First-principles data

Calculations on a polar o-phase (Pca21) ZrO2 (001) film with 6 layers of metal ions and vacuum on both sides (bulk polarization along c, both surfaces with 2 HF adsorbed apiece per 27 Å² cell, surface polarity assigned as cleaved) with one-shot HSE06 on r²SCAN+rVV10 orbitals and geometries (remark: not checked against measurements; the film left that phase as it relaxed, and what it became depends on the search; rough, as the bare film leaves this phase) yield an energy change from the bare film (per HF taken up, negative if favorable) of -2.115 eV.
Calculations on a polar o-phase (Pca21) HfO2 (001) film with 6 layers of metal ions and vacuum on both sides (polar axis along c, 3 H2O adsorbed on each surface and 1 H⁺ transferred from the positive to the negative surface per 26 Å² cell) with one-shot HSE06 on r²SCAN+rVV10 orbitals and geometries (remark: not checked against measurements; rough, as the bare film leaves this phase) yield an energy change from the bare film (per cell, taking up H2O, negative if favorable) of -5.730 eV.
Calculations on a free-standing Hf0.5Zr0.5O2 slab (parent phase: tetragonal P42/nmc, orientation: (112), cation layers: 8) (indexed on a 3.6 × 3.6 × 5.2 Å cell, Hf and Zr in alternate planes, with 1 × (3 O replaced by 2 N) on each face per 37 Å² cell) with HSE06 on r²SCAN+rVV10 geometries (remark: not checked against measurements; it may have no barrier to the lower form; rough, as the bare film leaves this phase; only metastable) yield an energy change from the bare film (per 3 O replaced by 2 N, taking up NH3 and giving off H2O, negative if favorable) of 4.385 eV.
Calculations on a free-standing (0001) film of 4 cation layers cut from hexagonal (P-3m1) La2O3 (2×2 slab with H2O adsorbed on both sides, 3 per 53 Å² on each, indexed to a 3.9 × 3.9 × 6.1 Å cell) with r²SCAN on r²SCAN+rVV10 geometries (remark: the same calculation in r2SCAN+rVV10 missed its lab check; the film left that phase as it relaxed, and what it became depends on the search; the phase may yet survive in DFT) yield an energy change from the bare film (per H2O taken up, negative if favorable) of -1.437 eV.